## NbVB2 in Cmcm
r²SCAN results
formation enthalpy: -0.86 eV/atom